Calculated properties

cyclo[CH(SiI)CHCHCHCH]* → Cp* + SiI* on Ni-terminated δ-Ni2Si(100) (* = adsorbed, axes b < a < c) by harmonic transition-state theory on rev-vdW-DF2 (remark: this method missed its lab check on barriers) → base-10 logarithm of the forward reaction rate constant in s⁻¹ at 200 °C 7.6, base-10 logarithm of the forward reaction rate constant in s⁻¹ at 300 °C 8.6, base-10 logarithm of the forward reaction rate constant in s⁻¹ at 400 °C 9.4
V_O–F complex near the a-HfO2/a-InGaZn4O7 interface, 0.9 Å into the amorphous InGaZn4O7 from interface 2 by HSE (remark: one site in one model; not checked against measurements) → Eb (positive if bound) vs. interstitial F 6.1 Å into amorphous InGaZn4O7, EF at the conduction band minimum of amorphous InGaZn4O7 1.55 eV